When Sc2ZnS2Se2 (space group Cmm2, No. 35) is calculated with SevenNet-0+D3(BJ) (machine-learned potential), the E_f is -1.31 eV atom⁻¹.
When tantalum(V) oxide (space group Cm, No. 8) is calculated with MACE-MPA-0 (machine-learned potential), the E_f is -2.97 eV atom⁻¹. Experiment gives Ta2O5 (phase not stated) a formation enthalpy of -2091.6 kJ/mol (298 K).
We ran MACE-MPA-0 (machine-learned potential) on InSc2N3 (space group P-3m1, No. 164) and found that its E_f is -1.19 eV atom⁻¹.
When CdI2-type titanium ditelluride is calculated with PET-OMAD-S (machine-learned potential) (remark: doubtful: it includes the strain energy of another functional's geometry), the E_f is -0.72 eV atom⁻¹. When it is measured, the formation enthalpy is -50.9 kcal/mol.
When MoAsBr (space group P-6m2) is calculated with LAK (remark: doubtful: it includes the strain energy of another functional's geometry), the E_f is 0.01 eV atom⁻¹.
When ReMo3S7Te (space group Cm, No. 8) is calculated with PBE+D3(BJ), the E_f is -0.78 eV atom⁻¹.
We ran DFT (r2SCAN) on PtRh5B6 (space group R32, No. 155) (remark: doubtful: it includes the strain energy of another functional's geometry) and found that its E_f is -0.34 eV atom⁻¹.
When VFeRu2 (space group Fm-3m, No. 225) is calculated with DFT-PBEsol, the E_f is -0.06 eV atom⁻¹.
We ran DFT (LDA) on Mg2Cd3Co3O8 (space group Pm) (remark: not the ground state; doubtful: it includes the strain energy of another functional's geometry) and found that its E_f is -1.42 eV atom⁻¹.
When Mg3SSe2 (space group P3m1, No. 156) is calculated with DFT (LDA) (remark: doubtful: it includes the strain energy of another functional's geometry), the E_f is -1.32 eV atom⁻¹.
We ran DFT-PBE on NiVAs2 (space group Pmn21) (remark: doubtful: it includes the strain energy of another functional's geometry) and found that its E_f is -0.33 eV atom⁻¹.
When HfTi2MoN4 (space group P4/mmm) is calculated with DFT-PBE (remark: doubtful: it includes the strain energy of another functional's geometry), the E_f is -1.32 eV atom⁻¹.